Calculated properties

HSE06 predicts that Cu-site Sb (Sb_Cu) in cuprite (Cu2O) has a nearest-neighbour Sb–O distance, charge state -1 of 2.27 angstrom, an off-center distance of the Sb dopant, charge state -1 of 0.14 angstrom, a nearest-neighbour Sb–O distance, charge state -2 of 2.24 angstrom and an off-center distance of the Sb dopant, charge state -2 of 0.45 angstrom.
r2SCAN predicts that Mg-site Sb (Sb_Mg) in MgO (Fm-3m) has a nearest-neighbour Sb–O distance, charge state +3 of 1.99 angstrom, an off-center distance of the Sb dopant, charge state +3 of 0.01 angstrom, a nearest-neighbour Sb–O distance, charge state 0 of 2.28 angstrom, an off-center distance of the Sb dopant, charge state 0 of 0.02 angstrom, a nearest-neighbour Sb–O distance, charge state -1 of 2.21 angstrom and an off-center distance of the Sb dopant, charge state -1 of 0.40 angstrom.
DD-RSH-CAM gives Dy-site Sb (Sb_Dy) in bixbyite Dy2O3 (substitutional site 8a, coordination number 6 with O ligands, mean bond length at the site 2.28 Å) a nearest-neighbour Sb–O distance, charge state +2 of 2.00 angstrom, an off-center distance of the Sb dopant, charge state +2 of 0.00 angstrom, a nearest-neighbour Sb–O distance, charge state 0 of 2.07 angstrom, an off-center distance of the Sb dopant, charge state 0 of 0.07 angstrom, a nearest-neighbour Sb–O distance, charge state -2 of 2.21 angstrom and an off-center distance of the Sb dopant, charge state -2 of 0.83 angstrom.
HSE06 gives Zr-site Sb (Sb_Zr) in ZrO2 (Pca21) a nearest-neighbour Sb–O distance, charge state +1 of 1.95 angstrom, an off-center distance of the Sb dopant, charge state +1 of 0.22 angstrom, a nearest-neighbour Sb–O distance, charge state -1 of 2.08 angstrom and an off-center distance of the Sb dopant, charge state -1 of 0.19 angstrom.